Computed values

(100) HfF4, ligand transfer F* + SnCl4 → Cl* + SnFCl3, which hands Cl to a top Hf atom (originally bonded to 6 F), 1.52 nm² supercell
functional: HSE06-D3(BJ)//r2SCAN+rVV10
remark: not checked against measurements
adsorption energy before reaction (negative if bound): -0.71 eV
reaction energy (from the separated reactants to the separated products): 0.58 eV
reaction energy (from the separated reactants to the adsorbed products, before desorption): -0.32 eV
desorption energy of the gaseous product: 0.89 eV

hydroxylated monoclinic HfO2(-111), with 2.3 terminal OH and 2.3 bridging OH per nm², C atom (in C10H24N3W; bonded to 3 H and N; one of 2 alike) of the adsorbed product of the step O-H* + W(NtBu)2(NMe2)2 → O-W(NtBu)2(NMe2)* + HNMe2, coverage 0.76 per nm²
functional: HSE06 ΔSCF on r2SCAN+rVV10 geometries
remark: its lab check passed, but had no case like this; the product may have lower forms
core-level C 1s binding energy (from the vacuum level of the adsorbate-free surface, calibrated to one measured line): 290.05 eV

the reaction Al(N(CH3)2)(Me-amd)* → Al(N(CH3)2)* + Me-amd* on Al/Cu-terminated η2-CuAl(001) (axes b < c < a), Me-amd: N,N'-dimethylacetamidinate
functional: rev-vdW-DF2
remark: this method missed its lab check; the saddle has no imaginary mode on a rigid slab; DFT didn't follow the whole path
activation barrier from the adsorbed reactant: 1.09 eV

monoclinic zirconia (P21/c), defect pair of Cl replacing O and a vacancy on the O sublattice (Cl_O–V_O), charge 0, spin 1/2, on the O site with 3 Zr at a mean 2.09 Å and the O site with 3 Zr at a mean 2.09 Å, about C1 symmetry, nucleus: O with 4 Zr at 2.11 to 2.29 Å, 2.11 Å from the atom with the most spin
functional: DD-PBE0 on HSE06 geometries
isotropic ¹⁷O hyperfine coupling a: 0.36 MHz
axial ¹⁷O hyperfine coupling b (A∥ = a + 2b): -6.78 MHz
quadrupole coupling eQVzz/h of ¹⁷O: -0.39 MHz
net spin on the atom (in its Voronoi cell): 0.074 electrons

TiN/o-Hf0.5Zr0.5O2/TiN stack in short circuit ((001)-oriented Pca2_1 film, N-terminated (111) electrodes), thickness 8 cation planes, ordered alloy, NaCl-type TiN strained to the film, abrupt single-domain model, cubic fluorite as the polarization reference, top interface with 1/2 additional O per outermost cation, polarization up (toward the top)
functional: TASK on r2SCAN+rVV10 geometries
remark: not checked against measurements; an electrode reconstructed
out-of-plane electric field in the film (negative if it opposes the polarization): 2.6 MV/cm

amorphous In-Ga mixed oxide with a molar In-to-Ga ratio of 1:1, In atom (bonded to 6 O; 2.61 Å from the defect) at interstitial H (charge +1; as a hydroxyl; nearest metals Ga at 2.4 Å, In at 2.6 Å, In at 2.6 Å, In at 2.7 Å and In at 2.9 Å)
functional: r²SCAN
remark: not checked against measurements; a learned potential made the glass; without the cell's charged background, about 0.2 eV higher per unit of positive charge; with the core hole its sign may differ
initial-state In 1s binding-energy shift (relative to its element's mean in the defect-free film): 0.38 eV
initial-state In 1s binding-energy shift (relative to the same atom without the defect): 0.36 eV

N_O near the a-HfO2/a-InGa3Zn2O8 interface, at a depth of 0.6 Å in amorphous InGa3Zn2O8 from interface 1, with 1 Ga, 1 Hf and 1 Zn nearest neighbors
functional: TASK
remark: one site in one model; includes a wider rearrangement of the stack; not converged with the cell's size; the same calculation in HSE06 missed its lab check
effective correlation energy U (charge +3): 0.37 eV
effective correlation energy U (charge +2): 0.29 eV
effective correlation energy U (charge +1): 0.00 eV
effective correlation energy U (charge 0): -0.36 eV

bare (110) face of In0.5Ga0.5As, O atom (bonded to H and C; donating an H bond to O) of intact adsorbed hexafluoroacetylacetone (enol), θ = 0.69 nm⁻²
functional: r2SCAN on r2SCAN+rVV10 geometries
remark: the alloy is an ordered stand-in
Bader charge of O (ground state): -1.24 e
Bader charge of O (with the core hole, counting its charge): -0.76 e
adsorbate's gain of Bader electrons with the core hole (which overstates the charge transfer): 0.37

Hf on Si's site near the interface of monoclinic HfO2(001) on amorphous SiO2, site in the amorphous SiO2 film, 1.6 Å off interface 2, CN = 4 (O)
functional: HSE
remark: one site in one model
net spin moment (charge state -2): 0.00 μB
length of the Hf atom's shortest bond, to O (charge state -2): 1.902 Å
intrinsic atomic orbital (IAO) charge of the Hf atom (charge state -2): 1.58 e

the reaction SiBr3Cl* → SiBr3* + Cl* on Si-terminated hexagonal MoSi2(10-11)
functional: rev-vdW-DF2
remark: the surface itself rearranges
Cl-Si distance in the transition state (breaking bond): 2.38 Å
magnitude of the transition state's imaginary frequency (rigid slab): 95 cm-1
net Bader charge on the adsorbate in the transition state: -0.42 e
zero-point correction to the forward barrier: -0.03 eV

amorphous Ga-Zn mixed oxide with a molar Ga-to-Zn ratio of 5:1, O atom (neighbours Ga at 1.87 Å (which has 4 O), Ga at 1.90 Å (5 O), Ga at 1.92 Å (4 O); 2.57 Å from the defect) at interstitial H (charge -1; as H on metal; nearest metals Ga at 1.7 Å, Zn at 1.7 Å, Ga at 3.0 Å, Ga at 3.1 Å and Ga at 3.2 Å)
functional: LAK on r2SCAN geometries
remark: such values missed their lab check; a learned potential made the glass; usually not the lowest form at this charge; includes a lasting rearrangement of the glass
quadrupole coupling C_Q of ¹⁷O: 3.72 MHz
field-gradient asymmetry η: 0.60

(100)-oriented Si0.5Ge0.5 with a 2×1 surface whose dimer atoms each carry one F, etch step (*Si)GeF3 + *Ge-F → *Si + *Ge + GeF4(g) (GeF4 leaving, with a neighbour's F; once the site has reacted with 2 F2), at the Ge that starts bonded to F at 1.70, F at 1.76, F at 1.76, F at 2.27 and Si at 2.37 Å, whose 2.37 Å bond breaks, 1.22 nm² cell
functional: HSE06-D3(BJ)//r2SCAN+rVV10 with a ωB97M-V cluster correction
remark: r2SCAN+rVV10 missed its lab check on desorption; may include the relief of strain in an etched pit; one random arrangement of the alloy
reaction energy (to the separated products): 1.85 eV
desorption energy of the gaseous product: 0.44 eV

reaction MeCpH* → (MeCp)* + H* on the Rh(100) surface, MeCpH: 1-methylcyclopentadiene
functional: rev-vdW-DF2
remark: this method missed its lab check
activation barrier from the adsorbed reactant: 0.18 eV
energy of the transition state relative to the gas-phase reactant: -2.48 eV

added Mo atom in a-Sc2O3, q = +5, midgap Fermi level, mean over the most stable site in each supercell
functional: PBEsol on r2SCAN geometries
remark: not checked against measurements; a learned potential made the glass
solution energy (against bulk Mo): -0.39 eV
solution energy (against a free Mo atom): -7.51 eV

reactant complex of the gas-phase oxidative addition Ru(PhEt) + SiHCl3 → RuH(SiCl3)(PhEt), triplet; PhEt: ethylbenzene
functional: ωB97X-V
Si-H distance (bond that the reaction breaks): 1.47 Å
Si-H Mayer bond order (bond that the reaction breaks): 0.94
Ru-Si distance (bond that the reaction forms): 5.36 Å
Ru-Si Mayer bond order (bond that the reaction forms): 0.00
Ru-H distance (bond that the reaction forms): 4.29 Å
Ru-H Mayer bond order (bond that the reaction forms): 0.00

SiH4 adsorbed on Mo(321) already carrying 5.4 Si adatoms per square nanometre, supercell area of 1.11 nm²
functional: rev-vdW-DF2
remark: an adsorbed state may be short-lived; it may split as it lands
shortest bond from adsorbate Si to surface Mo: 2.58 Å
shortest bond from adsorbate H to surface Mo: 1.83 Å
longest Si-H bond length within the adsorbate: 1.76 Å

CoCp(CO)2 adsorbed on Ir(111), with a quarter layer of O in fcc hollows (2×2), not dissociated, surface concentration 0.98E14 cm-2
functional: r2SCAN+rVV10
remark: at best metastable, as a reacted form is lower in r2SCAN+rVV10; a bond of the surface opens
net Bader charge on the adsorbate: 0.12 e
work function change on adsorption: -0.97 eV

vitreous Y2O3, reaction Y-O + HCl → Y-Cl + H-O of one molecule with one Y-O bond, one representative bond of length 2.23 Å between the attacked Y (bound to 6 O) and the departing O (bound to 4 Y, at 104°, 110° and 115° to the bond)
functional: r2SCAN on r2SCAN+rVV10 geometries
remark: the same calculation in r2SCAN+rVV10 missed its lab check on reaction energies; a learned potential made the glass; other bonds change too; the search is unsure in glasses with a metal; the molecule falls apart with no barrier; the attacked bond doesn't fully break; counted from a lower form of the glass
reaction energy (from the free gas and the empty glass, negative if favourable): -0.24 eV

single O vacancy near where noncrystalline Al2O3 meets the (11-20) face of ZnO, 2.3 Å into the ZnO from interface 1, total charge 0, reaction: the O vacancy + H2 → 2 H on its cations
functional: HSE
remark: one path at one site in one model; more than one step, with one saddle converged; not checked against measurements
forward barrier: 0.27 eV
reverse barrier: 1.46 eV

amorphous In-Zn oxide (In:Zn = 5:1), O atom (neighbours Zn at 1.94 Å (which has 4 O), In at 2.10 Å (6 O), In at 2.29 Å (5 O), In at 2.34 Å (5 O)), defect-free, quenched sample 7, rearranged to a lower form, 1 eV broadening, energy scale calibrated to ZnO's measured peak
functional: LAK with a full core hole on r2SCAN geometries
remark: not checked against measurements; a learned potential made the glass
peak cross-section of the O K-edge absorption (1st of 3 peaks): 0.93 Mb
peak cross-section of the O K-edge absorption (2nd of 3 peaks): 0.69 Mb
peak cross-section of the O K-edge absorption (3rd of 3 peaks): 0.64 Mb

hydroxylated hexagonal La2O3(0001), with 10.0 OH per nm², N atom (in C7H11HfN; bonded to 2 C and Hf; accepting 2 H bonds from O) of the adsorbed product of the step O-H* + O-Hf(C5H5)(NMe2)2* → (O)2Hf(C5H5)(NMe2)* + HNMe2 (earlier: HfCp(NMe2)3 binds at O-H and loses NMe2 as HNMe2), coverage 0.83 per nm²
functional: PBEsol ΔSCF on r2SCAN+rVV10 geometries
remark: not checked against measurements; one of several forms of this termination; the surface is metastable, as it has a lower form; the product may have lower forms; a little less sure, as it converged slowly
core-level N 1s binding-energy shift (relative to N bonded to 2 C and Hf in gaseous HfCp(NMe2)3, a mean over 3 such atoms): -0.99 eV

amorphous phase of In-Ga-Zn-O with 2:1:3 cation stoichiometry, Zn atom (bonded to 4 O; to 5 O without the defect; 2.50 Å from the defect) at an O vacancy holding one H (charge -1; as H on metal; the missing O was bonded to 1 Ga and 3 Zn; nearest metals Ga at 1.8 Å, Zn at 1.9 Å, Zn at 2.5 Å, Zn at 2.9 Å and Zn at 3.3 Å)
functional: r²SCAN
remark: not checked against measurements; a learned potential made the glass; it may ionize in a larger cell; metals trap two of the electrons, and in HSE06 such forms are almost never as stable as charge +1; without the cell's charged background, about 0.2 eV higher per unit of positive charge; with the core hole its sign may differ
initial-state Zn 1s binding-energy shift (relative to its element's mean in the defect-free film): 0.15 eV
initial-state Zn 1s binding-energy shift (relative to the same atom without the defect): 0.39 eV

amorphous phase of In-Ga-Zn-O with 1:2:1 cation stoichiometry, Ga atom (with a share of the trapped electrons; neighbours O at 1.87, 1.94 and 1.99 Å; nearest metal Ga at 2.57 Å; 1.54 Å from the defect) at an O vacancy (charge 0; the missing O was bonded to 1 In and 2 Ga; nearest metals Ga at 1.4 Å, Ga at 1.5 Å, In at 3.3 Å, In at 3.4 Å and Ga at 3.5 Å)
functional: HSE06 on r2SCAN geometries
remark: such values missed their lab check; a learned potential made the glass; includes a lasting rearrangement of the glass
quadrupole coupling C_Q of ⁷¹Ga: -25.2 MHz
field-gradient asymmetry η: 0.43

H_i defect in amorphous In-La oxide, cation ratio In:La = 5:1, N = 3 sites, environment 2 In + 1 La, mean
functional: HSE
remark: a learned potential made the glass; not checked against measurements
lowest single-hop barrier (charge -1, H moves among the metals): 0.49 eV